Calculated properties

rev-vdW-DF2 predicts that solid Rh(C5H4NO2)(CO)2 (C5H4NO2 has SMILES O=c1ccccn1[O-]) (P21/c molecular crystal with 4 formula units in the primitive unit cell) has a mean r(Rh–C) of 1.838 Å, a mean r(Rh–O) of 2.036 Å, a minimum intermolecular O–H distance of 2.33 Å, a closest intermolecular C···C contact of 3.30 Å, a minimum intermolecular O–C distance of 3.25 Å and a closest intermolecular Rh···Rh contact of 3.51 Å.
ωB97M-V//ωB97X-D3(BJ) gives the gas-phase dissociative electron attachment e⁻ + AcOtBu → tBu + OAc⁻ (parent molecule: tert-butyl acetate) (remark: not checked against measurements) a thermodynamic threshold (T = 0 K) of 0.57 eV.
r2SCAN + T-matrix and Boltzmann transport gives interstitial Cu in zinc-blende InP (F-43m) (charge +1, no free-carrier scattering) (remark: this method missed its lab check on dopants that give free carriers; the defect's scattering is probably a little low; rough, as an atom is too loosely held to be harmonic) a defect concentration at which κ_latt(300 K) is 10% below its defect-free value of 1.9e+18 per cm³ and a defect concentration at which κ_latt(300 K) is 50% below its defect-free value of 4.7e+19 per cm³.
r2SCAN ΔSCF on r2SCAN+rVV10 geometries predicts that a surface Hf atom (bonded to 6 O, and to O of the adsorbate; 1.8 Å below the adsorbate-free surface's top heavy atom; one of 2 alike) beside reacted EtCOOH (split into C3H5O2 (on Hf) and H (on O)) on hydroxylated monoclinic HfO2(-111), with 2.3 terminal OH and 2.3 bridging OH per nm² (coverage 0.76 per nm²) (remark: its lab check passed, but had no case like this; its calibration, in a metal, may not carry over; other products may be lower; less sure for a transition metal in a compound) has an EB(Hf 4f7/2) (adsorbate-free surface E_vac = 0, calibrated to one experimental line) of 21.45 eV.
harmonic transition-state theory on rev-vdW-DF2 predicts that B2(ads) → 2 B(ads) on mixed-terminated (Al/Sc) Al3Sc(111) (remark: this method missed its lab check on barriers; the surface itself rearranges; an adsorbed atom has sunk below the surface; the saddle has no imaginary mode on a rigid slab) has a log10 of the forward rate constant in s⁻¹ at 200 °C of -15.8, a log10 of the forward rate constant in s⁻¹ at 300 °C of -10.7, a log10 of the forward rate constant in s⁻¹ at 400 °C of -7.1 and a log10 of the backward rate constant in site⁻¹ s⁻¹ at 300 °C and unit coverages of -3.4.
a collision-limit estimate on CCSD(T)//PBE0-D3(BJ) predicts that the gas-phase reaction [ZnMe(SH)]2 → 2 ZnMe(SH) (remark: not checked against measurements) has an upper-bound log10 k(p→∞) at 200 °C, with k in s⁻¹ of 9.9, an upper-bound log10 k(p→∞) at 300 °C, with k in s⁻¹ of 11.4 and an upper-bound log10 k(p→∞) at 400 °C, with k in s⁻¹ of 12.4.
HSE06 on r2SCAN geometries predicts that an In atom (bonded to 6 O; 2.90 Å from the defect) at an O vacancy holding two H (charge +2; as one H on metal and a hydroxyl; the missing O was bonded to 2 In, 1 Ga and 1 Zn; nearest metals Ga at 1.7 Å, Zn at 2.0 Å, In at 2.6 Å, In at 2.9 Å and Ga at 3.1 Å) in amorphous InGaZnO4 of low density (5.53 g/cm³) (remark: such values missed their lab check, which had only other elements; a learned potential made the glass) has a quadrupole coupling constant C_Q of ¹¹⁵In of -209 MHz.
rev-vdW-DF2 predicts that a supported Au_5 cluster on bare GaAs(110) (lowest-energy structure found, unreacted with the surface) (remark: the same calculation in r2SCAN+rVV10 missed its lab check; may include a change of the surface itself; a larger cell may hold a lower, longer shape; the flat form isn't level) has an energy gain per atom on clustering of isolated adatoms (positive if clustering is favorable) of 0.48 eV, a binding energy of one atom to the rest of the adsorbed cluster, relative to an isolated adatom (positive if bound) of 0.43 eV, a ΔE per atom relative to bulk metal of 0.64 eV, a per-atom atomization energy of the supported cluster, to free atoms and the bare surface of 2.73 eV and a fragmentation energy into adsorbed clusters of 3 and 2 atoms of -0.03 eV.